Calculated properties

Q: What does r²SCAN on HSE06 geometries give for the O-Zr pair (O_i–Zr_Hf) in hafnium oxide (space group Pca2_1) (charge +1, spin 1/2, about C1 symmetry, nucleus: O with 1 O at 1.31 Å, 1 Zr at 2.16 Å and 2 Hf at 2.19 to 2.84 Å, part of the defect, 1.31 Å from the atom with the most spin) (remark: this charge is never the stable one; the electron may be partly the host's own; in a test radical the isotropic part was over 25% off the all-electron value)?
A: The isotropic ¹⁷O HFCC is -41.2 MHz and the uniaxial hyperfine constant b of the oxygen-17 nucleus (A∥ = a + 2b) is -57.7 MHz.

Q: What does transition-state theory on r²SCAN+rVV10 give for a lone Ti atom adsorbed on Cu(111) with both in-plane lattice constants expanded by 3% (remark: not checked against measurements; only a scale, as the barrier is under 3 kT)?
A: The rate constant k_hop(25 °C) per path, easiest direction is 1.2e+12 s⁻¹, the rate constant k_hop(100 °C) per path, easiest direction is 1.3e+12 s⁻¹, the rate constant k_hop(250 °C) per path, easiest direction is 1.4e+12 s⁻¹ and the rate constant k_hop(400 °C) per path, easiest direction is 1.5e+12 s⁻¹.